Simulation summary

r2SCAN run on Pt4Cu3Ge (#139) finished: ωp = 6.30 eV, square root of the mean-square Fermi velocity = 7.93 ×10⁵ m/s, product of resistivity and mean free path = 10.2 ×10⁻¹⁶ Ω m², ωp,min = 5.73 eV, Drude plasma energy (maximum over directions) = 7.32 eV, resistivity–mean free path product along the best axis = 7.81 ×10⁻¹⁶ Ω m²
r2SCAN run on BaScPt2Ga2 (#164) finished: ωp = 4.00 eV, square root of the mean-square Fermi velocity = 5.05 ×10⁵ m/s, product of resistivity and mean free path = 17.4 ×10⁻¹⁶ Ω m², ωp,min = 2.04 eV, Drude plasma energy (maximum over directions) = 4.69 eV, resistivity–mean free path product along the best axis = 13.4 ×10⁻¹⁶ Ω m²
r2SCAN+rVV10 run on BaCaNiGa (#160) finished: ωp = 2.74 eV, square root of the mean-square Fermi velocity = 3.12 ×10⁵ m/s, product of resistivity and mean free path = 23.5 ×10⁻¹⁶ Ω m², ωp,min = 1.39 eV, Drude plasma energy (maximum over directions) = 3.21 eV, resistivity–mean free path product along the best axis = 18.3 ×10⁻¹⁶ Ω m²
r2SCAN run on Y3CuGa3 (C2/m) finished: ωp = 2.29 eV, square root of the mean-square Fermi velocity = 3.17 ×10⁵ m/s, product of resistivity and mean free path = 32.8 ×10⁻¹⁶ Ω m², ωp,min = 1.68 eV, Drude plasma energy (maximum over directions) = 2.93 eV, resistivity–mean free path product along the best axis = 21.3 ×10⁻¹⁶ Ω m²
r2SCAN run on TaNb3In2C2 (#156) finished: ωp = 4.25 eV, square root of the mean-square Fermi velocity = 5.14 ×10⁵ m/s, product of resistivity and mean free path = 15.1 ×10⁻¹⁶ Ω m², ωp,min = 3.07 eV, Drude plasma energy (maximum over directions) = 4.73 eV, resistivity–mean free path product along the best axis = 12.7 ×10⁻¹⁶ Ω m²
r2SCAN run on MoCrSi4 (#12) finished: ωp = 1.69 eV, square root of the mean-square Fermi velocity = 4.45 ×10⁵ m/s, product of resistivity and mean free path = 78.8 ×10⁻¹⁶ Ω m², ωp,min = 1.52 eV, Drude plasma energy (maximum over directions) = 1.98 eV, resistivity–mean free path product along the best axis = 72.1 ×10⁻¹⁶ Ω m²
r2SCAN run on GaHfSe (#129) finished: ωp = 4.80 eV, square root of the mean-square Fermi velocity = 6.07 ×10⁵ m/s, product of resistivity and mean free path = 16.5 ×10⁻¹⁶ Ω m², ωp,min = 1.42 eV, Drude plasma energy (maximum over directions) = 5.80 eV, resistivity–mean free path product along the best axis = 11.7 ×10⁻¹⁶ Ω m²
r2SCAN run on WRh4Ir2 (#12) finished: ωp = 4.97 eV, square root of the mean-square Fermi velocity = 3.88 ×10⁵ m/s, product of resistivity and mean free path = 8.61 ×10⁻¹⁶ Ω m², ωp,min = 4.58 eV, Drude plasma energy (maximum over directions) = 5.66 eV, resistivity–mean free path product along the best axis = 6.70 ×10⁻¹⁶ Ω m²